Calculated properties

r²SCAN predicts that Mn11Sn8 (Pnma) has a bulk modulus B0 of 42 GPa.

GGA-PBEsol gives CuGeSiP3 (Cm) a bulk modulus B0 of 97 GPa.

r²SCAN predicts that Sr2CuGeSi2 (Fmmm) has a bulk modulus B0 of 64 GPa.

r²SCAN predicts that Ni5Si2 (P4/mmm) has a bulk modulus B0 of 215 GPa.

r²SCAN+rVV10 gives ZrRh3B (Pm-3m) a bulk modulus B0 of 242 GPa.

r²SCAN gives tetragonal Sr8Fe8O23 a bulk modulus B0 of 159 GPa.

r²SCAN gives Nb2Ru3Sn2 (R3m) a bulk modulus B0 of 204 GPa.

r²SCAN predicts that Nb5Ge3C (P63/mcm) has a bulk modulus B0 of 194 GPa.